Calculated properties

cubic CdPo (space group F-43m, no. 216) by r2SCAN+rVV10 → reflectance at a wavelength of 450 nm 34 %, reflectance at a wavelength of 550 nm 39 %, reflectance at a wavelength of 633 nm 34 %, reflectance at a wavelength of 650 nm 33 %